First-principles data

a-InGaZnO4 obtained at a quenching rate of 270 K ps⁻¹, In atom (bonded to 5 O at 2.05 to 2.24 Å), melt-quench model no. 1, without defects by LAK on r²SCAN geometries (remark: such values missed their lab check, which had only other elements; a learned potential made the glass) → quadrupole coupling C_Q of ¹¹⁵In 351 MHz